According to mBEEF, tetragonal Cu2Ti3 [I4/mmm] has a heat of formation of -0.09 eV per atom.

At the r²SCAN level, orthorhombic Ge2Sn2Si3C [Amm2] shows a heat of formation of 0.34 eV per atom.

According to r2SCAN+D3(BJ), orthorhombic Ga3YN4 [Pmm2] has a heat of formation of -0.84 eV per atom.

According to DFT-LDA, orthorhombic Ti2CN [Pmmn] has a heat of formation of -1.59 eV per atom.

Experiment gives Cu3Si (phase not stated) a formation enthalpy of -13.6 kJ/mol, or -0.0352 eV/atom. According to HSE, orthorhombic Cu3Si [Pmmm] (remark: doubtful: it includes the strain energy of another functional's geometry) has a heat of formation of 0.03 eV per atom.

According to OFR2, tetragonal Rh2ZrSc [P4/mmm] has a heat of formation of -0.87 eV per atom.

According to HSE, tetragonal AlZn2LiO4 [I-42m] has a heat of formation of -2.20 eV per atom.

At the GGA-PBEsol level, orthorhombic Mo3NbTaAg [Cmm2] shows a heat of formation of 0.10 eV per atom.

At the HSE level, monoclinic AlFe2La2SiC [Cm] shows a heat of formation of -0.11 eV per atom.

According to MACE-MPA-0 (machine-learned potential), triclinic Sn2Cu4S2TeSe3 [P1] has a heat of formation of -0.27 eV per atom.

At the vdW-DF3-opt2 level, tetragonal TiTlAuAg2S4 [P-42m] shows a heat of formation of -0.57 eV per atom.

At the HSE level, cubic VHf3Co4 [Im-3m] shows a heat of formation of -0.49 eV per atom.

According to AM05, trigonal SnPb5S5Se [P3m1] has a heat of formation of -0.49 eV per atom.

According to r2SCAN-L, BaPdAgIn [R3m] has a heat of formation of -0.48 eV per atom.

At the GGA-PBEsol level, trigonal BiSrAsO6 [P312] shows a heat of formation of -1.65 eV per atom.

According to SevenNet-l3i5 (machine-learned potential), cubic AgPdYMg [F-43m] has a heat of formation of -0.57 eV per atom.